Computed values

[r2SCAN+rVV10] ζ-Fe2N-type W2C(010) deposited on orthorhombic Mo2C(010), fit 3: interfacial work of separation = 7.58 J m-2, minimum distance across the interface d_min = 2.10 Å, contact potential difference = 0.318 eV
[r2SCAN+rVV10] hexagonal BaAgSb(10-10) deposited on cubic GaSb(110): interfacial work of separation = 0.472 J m-2, minimum distance across the interface d_min = 2.53 Å, interface dipole Δ = -0.662 eV
[r2SCAN+rVV10] F-43m GaAs(110) on Fm-3m Rb2S(110): interfacial work of separation = 0.637 J m-2, minimum distance across the interface d_min = 2.32 Å, interface dipole Δ = 3.02 eV
[r2SCAN+rVV10] body-centered cubic Nb(111) deposited on trigonal Pr2O2Se(0001) (remark: this method failed a lab check: work of separation): interfacial work of separation = 1.93 J m-2